- AlBAs2 (space group R3m, rhombohedral): DFT-PBEsol softest optical mode frequency at q = 0 (negative if unstable) 54.92 cm-1
- ZrGeO4 (space group I41/amd, tetragonal): DFT-PBEsol mh* (harmonic average over directions) 2.346 mₑ, Voigt–Reuss–Hill shear modulus 84.56 GPa, aggregate Young's modulus Y (VRH) 223.0 GPa, c11 355.2 GPa, c12 79.79 GPa, c13 142.4 GPa